Calculated properties

Ag2 Cd1 S3 Si1 Te1 in No. 8; a model fitted to full electron-phonon transport (PBEsol, on bands fitted to HSE06's, with spin-orbit coupling); best power factor with holes, as a mean over directions, by a model fitted to full matrix elements: 8.5 μW/(cm K²)
Nb1 Re5 Te8 in No. 1, temperature: 600, bands: hse06, carriers: holes, doping: 19; strained cells' levels (r2SCAN, without spin-orbit coupling); holes' deformation potential: 1.8 eV
Li1 Lu1 O6 Ti2 in No. 62; HSE06; theoretical band gap: 4.61 eV
Fe8 Mn1 Rh3 (113) in No. 47; r2SCAN; surface energy: 2.31 J/m²